First-principles data

Within rev-vdW-DF2, SiHI2 adsorbed on the mixed nickel/silicon-terminated (111) face of NiSi already covered with 6.9 chlorine atoms per square nanometer (slab area 1.16 × 10⁻¹⁴ cm² per cell) (remark: this method missed its lab check on clean surfaces) is found to have an E_f [HI(g)/SiH4(g)/H2(g) reference] of -1.56 eV. interstitial H near the interface of monoclinic ZrO2(001) on amorphous SiO2 (0.1 Å into the amorphous SiO2 from interface 1, bonded to 1 O at charge +1, bonded to 1 Si + 1 Zr at charge -1, Fermi level at the VBM of monoclinic ZrO2, against H2 molecules) was studied in r²SCAN (remark: one site in one model; not checked against measurements), where its ΔEf, charge state +1 equals -2.89 eV and its ΔEf, charge state -1 equals 4.50 eV. NiCl adsorbed on the mixed aluminum/nickel-terminated (110) face of NiAl already covered with 12.8 hydrogen atoms per square nanometer (slab area 0.94 × 10⁻¹⁴ cm² per cell) was studied in optB88-vdW//rev-vdW-DF2 (remark: the same calculation in rev-vdW-DF2 missed its lab check on clean surfaces), where its formation energy referenced to solid Ni and gas-phase HCl and H2 equals -0.67 eV and its coverage-induced change in adsorption energy from the clean surface (positive if weaker) equals -0.08 eV. Within HSE06, interstitial H near the HfO2/Ge(001) interface (3.9 Å into the Ge from interface 1, the upper (001) face of Ge against HfO2, bonded to 1 Ge at charge +1, bonded to 1 Ge at charge -1, Fermi level at the VBM of Ge, against H2 molecules) (remark: one site in one model; not checked against measurements) is found to have a ΔEf, charge state 0 of 1.48 eV. SiH3SiHSiH3 on the Si-terminated IrSi(011) surface (axes b < a < c) with a precoverage of 5.1 F per nm² (slab area 1.57 × 10⁻¹⁴ cm² per cell) was studied in rev-vdW-DF2 (remark: this method missed its lab check on clean surfaces; a bond is so stretched that an adsorbate may be little more than its pieces; an adsorbed state may be short-lived), where its E_f (vs. SiH4(g), H2(g)) equals -2.10 eV. Si_Al point defect close to the interface of amorphous Al2O3 on amorphous SiO2 (4.9 Å into the amorphous Al2O3 from interface 2, at a site bonded to 5 O, Fermi level at the VBM of amorphous Al2O3, against Si and fcc Al) was studied in HISS (remark: one site in one model; includes a wider rearrangement of the stack; not converged with the cell's size; a hybrid's energy for a metal is a doubtful reference; not checked against measurements), where its ΔEf, charge state -1 equals 9.01 eV. Within HSE06, interstitial O in amorphous In-Ga-Zn oxide (In:Ga:Zn = 2:1:2) (at a site where it rests at charge 0 as a peroxide ion, with O bonded to Zn at 1.99 Å, Zn at 2.05 Å, and O bonded to Ga at 2.10 Å, In at 2.24 Å, Zn at 2.25 Å, Fermi level at the conduction band minimum, against ½O2) (remark: a learned potential made the glass; not checked against measurements, and a related check on crystals missed; one site in one model) is found to have a ΔEf (charge -2) of -0.84 eV. interstitial H near the Si3N4/Si(111) interface (depth 0.6 Å in amorphous Si3N4 measured from interface 1, 1 N bonds in the +1 charge state, 1 Si bonds in the -1 charge state, EF at VBM(Si), chemical potential from isolated H2) was studied in r²SCAN (remark: one site in one model; its rebonding leaves an atom further out short of a bond; not checked against measurements), where its ΔEf, charge state 0 equals 1.06 eV. Within RPBE//rev-vdW-DF2, AlH3Cl adsorbed on Al-terminated Ni2Al3(10-11) (remark: the same calculation in rev-vdW-DF2 missed its lab check) is found to have a formation energy referenced to solid Al and gas-phase HCl and H2 of -2.34 eV. a Ga vacancy near the interface of Al2O3 on In0.5Ga0.5As(110) (1.0 Å into the In0.5Ga0.5As from interface 1, the upper (110) face of In0.5Ga0.5As against Al2O3, at a site bonded to 3 As + 1 O, Fermi level at the VBM of In0.5Ga0.5As, against α-Ga) was studied in r²SCAN (remark: one site in one model; includes a wider rearrangement of the stack; not checked against measurements), where its ΔEf, charge state 0 equals 2.24 eV and its ΔEf, charge state -3 equals 3.35 eV. La_Al point defect close to the interface of amorphous Al2O3 on amorphous InGa3Zn2O8 (0.4 Å into the amorphous InGa3Zn2O8 from interface 1, at a site bonded to 5 O, Fermi level at the VBM of amorphous InGa3Zn2O8, against double hcp La and fcc Al) was studied in HSE06 (remark: one site in one model; includes a wider rearrangement of the stack; not converged with the cell's size; a hybrid's energy for a metal is a doubtful reference; not checked against measurements), where its ΔEf, charge state +2 equals -2.02 eV. Within RPBE//rev-vdW-DF2, the SiCl/CoSi(100) adsorption system (Co/Si-terminated, precovered with 13.7 Si atoms nm⁻²) (slab area 1.17 × 10⁻¹⁴ cm² per cell) (remark: the same calculation in rev-vdW-DF2 missed its lab check on clean surfaces; the surface itself rearranges) is found to have an E_f [SiH4(g)/HCl(g)/H2(g) reference] of -1.03 eV and a coverage-induced change in adsorption energy from the clean surface (positive if weaker) of -0.20 eV.